Calculated properties

We ran HSE06 hybrid DFT on BaPbTi₂O₆ (I4mm) (under biaxial strain of +2% in the (110) plane) (remark: doubtful: the k-points may have missed a band edge, or a crossing of bands) and found that its calculated bandgap energy is 3.8 eV.
When In2SeS (R3m) (+2.25% biaxial strain in the (0001) plane, other dimensions held) is calculated with HSE06@PBE, the calculated bandgap energy is 0.7 eV.
We ran HSE06@PBE on phenacite-type germanium(IV) nitride and found that its calculated bandgap energy is 3.1 eV.
When Na₂TaNbO₆ (Pmm2) is calculated with r2SCAN meta-GGA, the calculated bandgap energy is 2.4 eV.
When FeCoPdNi (Pmmm) (under biaxial strain of +3% in the (100) plane) is calculated with r2SCAN meta-GGA, the calculated bandgap energy is 0.0 eV.
We ran DFT (PBE) on 6H-carborundum (P6₃mc) (under biaxial strain of +2.4% in the (112̄0) plane) and found that its calculated bandgap energy is 1.8 eV. When unstrained SiC (6H, P63mc) is measured, the band gap is 3.0 eV (indirect).
We ran r2SCAN+rVV10 on carbon (R3̄m) (initial symmetry R3̄m, configuration 1) and found that its calculated bandgap energy is 0.0 eV. Measurements on C (diamond, Fd-3m) find a band gap of 5.4 eV (300 K).
We ran DFT (PBE) on HfTiZr₂O₈ (I4̄2m) (+1.5% axial strain in the [001] direction) and found that its calculated bandgap energy is 3.4 eV.
When GeSiCSn (P3m1) is calculated with vdW-DF2, the calculated bandgap energy is 0.0 eV.
We ran HSE06 hybrid DFT on HfSn₂S₃Se₃ (Cm) and found that its calculated bandgap energy is 1.1 eV.
When B1 rubidium chloride is calculated with GW (G₀W₀@LDA), the calculated bandgap energy is 7.7 eV. Measurements on it find a band gap of 8.2 eV (rocksalt, 80 K, direct, Γ15(3/2)-Γ1 interband threshold, optical absorption).
We ran HSE06@PBE on silicon(IV) selenide (Ibam) (under biaxial strain of +0.75% in the (100) plane) and found that its calculated bandgap energy is 2.4 eV. Experimentally, unstrained SiSe2 (phase not stated) has a band gap of 2.4 eV.